acetylacetone (enol) adsorbed on α-quartz SiO2(0001) with 9.7 geminal silanols per nm², coverage 0.70 per nm², intact by CCSD(T)-corrected RPA+rSE//r²SCAN+rVV10 (remark: this method missed its lab check) -> E_slab+ads − E_slab − E_ads,free -0.57 eV